formula, symmetry, system, theory, remark, result, experimental value
Hf3Cu, No. 123, -, PET-OMat-S (machine-learned potential), without LO-TO splitting, highest phonon wavenumber at q = 0 (without LO–TO splitting) 150 cm⁻¹, -
Sc4AuGa3, P4/mmm, "(110) surface, 9.4 Å film", r²SCAN+D3(BJ)-ATM, -, work function φ 3.96 eV, -
InGaSeTe, No. 186, "Pb_In defect, substitution level 1/8", HSE06+D3(BJ), doubtful, net spin magnetic moment per cell 0.500 Bohr magnetons; largest local spin magnetic moment μ_spin 0.086 Bohr magnetons, -
Ti3Mo2Pt, No. 65, -, r²SCAN+SOC, -, mean density of states in a window of roughly ±0.4 eV centred on EF 0.791 states/eV per atom, -
hafnium disulphide, No. 166, -, HSE12, -, electron effective mass m* 0.53 mₑ, -
lithium stannate(100) surface, No. 36, t_film = 15.1 Å, GGA-PBEsol, -, surface formation energy 0.59 J/m^2, -
SrAg5Se4(100) surface, No. 71, t_film = 6.3 Å, HSE, -, calculated energy gap 0.00 eV, -
Sc4GeTe4, C2/m, "Sb substituting for Te (4-fold site), 1 in 24", HSE, -, mean density of states in a window of roughly ±0.4 eV centred on EF 0.118 states/eV per atom, -
CaLa3Te4, No. 65, "neutral Ca_i defect, 32-atom host supercell", GGA-PBEsol, -, mean density of states in a window of roughly ±0.4 eV centred on EF 0.613 states/eV per atom, -
copper diselenide(11-20) surface, No. 194, t_film = 9.5 Å, HSE, doubtful: it includes the strain energy of another functional's geometry, surface formation energy 0.28 J/m^2, -
chalcopyrite AGSe, No. 122, "Sn_Se defect, substitution level 1/16", HSE, -, unit cell dimension a 6.032 Å; c 11.20 Å; avg. dopant–NN distance (4 neighbors) 2.705 Å; relative change in mean atomic volume 1.264 %, -
Fe5Si3, No. 193, "Rh_Si defect, x_Rh = 16.7%", r²SCAN, -, mean density of states in a window of roughly ±0.4 eV centred on EF 0.634 states/eV per atom; spin polarization ratio near the Fermi energy -50.24 %; net spin magnetic moment per cell 23.7 Bohr magnetons; largest local spin magnetic moment μ_spin 2.944 Bohr magnetons, -
CoSn2, I4/mcm, -, SG4, -, mean density of states in a window of roughly ±0.4 eV centred on EF 0.532 states/eV per atom, -
cesium manganese tribromide, No. 194, "neutral V_Cs defect, 30-atom host supercell", HSE, not the ground state, calculated largest spacing between adjacent energy levels near the Fermi level 3.327 eV; net spin magnetic moment per cell 29 Bohr magnetons; largest local spin magnetic moment μ_spin 4.498 Bohr magnetons, -
CaAu2Al, No. 63, -, LDA, -, mean density of states in a window of roughly ±0.4 eV centred on EF 0.385 states/eV per atom, -
NpSeO5, No. 11, "atomically thin sheet, N = 2 layers", HSE06+D3(BJ), doubtful: the result may owe much to the strain of another method's geometry, conduction band minimum below the vacuum level 4.63 eV, -
hexagonal tungsten disilicide, -, -, HISS, -, calculated largest spacing between adjacent energy levels near the Fermi level 0.529 eV; calculated E_LUMO − E_HOMO 0.529 eV, "WSi2 (hexagonal, P6222): band gap = 0.4 eV (film, resistivity vs temperature)"
PdIn, Pm-3m, "Rh substituting for In, 6.25% Rh", HSE, -, mean density of states in a window of roughly ±0.4 eV centred on EF 0.265 states/eV per atom, -
ferrous pseudobrookite (iron dititanate), -, "(001) slab, t_film = 10.0 Å", GGA-PBEsol, -, ionization energy 3.92 eV, -
Nb3TiC2Ge2(11-20) surface, No. 156, t_film = 4.7 Å, HSE, doubtful: it includes the strain energy of another functional's geometry, surface formation energy 2.36 J/m^2, -
Ti3TaNb2Ru6, No. 164, -, r²SCAN+SOC, doubtful: it includes the strain energy of another functional's geometry, formation energy per atom -0.57 eV/atom, -
ZnInPS(11-20) surface, No. 160, t_film = 16.0 Å, HISS, -, ionization energy 6.13 eV, -
In7Te10, No. 155, "Al_Te defect (site 3 of 5), substitution level 1/20", r²SCAN, -, net spin magnetic moment per cell 1 Bohr magnetons; largest local spin magnetic moment μ_spin 0.305 Bohr magnetons, -
Ba2IrO4, No. 139, "Fe_Ir defect, substitution level 1/5", HSE, "doubtful: the cells may be in different spin or electronic states, so their differences needn't come from the stated change", substitution energy -4.15 eV, -